First-principles data

| crystal | space group | system | functional | remark | min. optical phonon freq. at Γ (imag. as negative) [cm-1] |
|---|---|---|---|---|---|
| ordered CoAsTe0.75Se0.25 | R3 | - | MACE-MPA-0 (machine-learned potential) | - | 97.37 |
| AuPd2CuSn2 | P3m1 | - | PET-OMat-S (machine-learned potential) | - | 35.57 |
| ordered Rb0.8Na0.2I | Immm | - | PBEsol | - | -46.04 |
| NaCdCO3F | P-6m2 | - | SevenNet-0+D3(BJ) (machine-learned potential) | - | -82.43 |
| SiBr3At | Pmn2_1 | - | PET-MAD-S 1.6+D3(BJ) (machine-learned potential) | - | 20.69 |
| Y2WMoSi2C | Cm | - | PET-OMAD-S (machine-learned potential) | - | 139.5 |
| CsMg4SbBi2 | P4/mmm | - | MACE-MPA-0+D3(BJ) (machine-learned potential) | - | 42.36 |
| Mn2CoZn | F-43m | - | PBEsol | not the ground state | 179.6 |
| Mo3Ag4Cu | P2/m | - | EAM (force field) | doubtful: it relaxed to a cell whose proportions differ from the given one's by over 8% | 46.88 |
| SrCuCl4 | I4/mcm | - | SevenNet-0 (machine-learned potential) | - | 57.04 |
| ordered GeSe0.25S0.25Te0.5 | I-4 | - | SevenNet-l3i5 (machine-learned potential) | - | -77.57 |
| Al5Ga3P6Sb2 | Cm | - | PET-OMAD-S (machine-learned potential) | - | 49.67 |
| RbIn2GaI4 | P2/m | - | PET-OMat-S (machine-learned potential) | - | -31.48 |
| Cd5ZnSe4Te2 | P3m1 | - | PBEsol | - | 17.03 |
| CO2 | Pnma | at 4 GPa | rVV10 | doubtful: two programs disagree under rVV10 | 63.89 |
| BaLuLiS2Te | Cmcm | - | PET-MAD-S 1.6+D3(BJ) (machine-learned potential) | - | 19.65 |